DFT results

Compound & Space group & System & Theory & Calculated E$_{gap}$ [eV] \\
\hline
monoclinic HgN$_{3}$ & P2$_{1}$/c & under 1 GPa & HSE06+D3 & 3.32 \\
rhombohedral HfTa$_{2}$NbC$_{3}$ & R3m & - & MS0 & 0.00 \\
orthorhombic ordered Si$_{0.5}$Ge$_{0.4}$Sn$_{0.1}$ & Imm2 & -1.2% uniaxial deformation along [001] & DFT-HSE06 & 0.61 \\
triclinic C$_{26}$H$_{12}$F$_{6}$N$_{2}$S$_{4}$ & P$\bar{1}$ & - & r2SCANh & 1.98 \\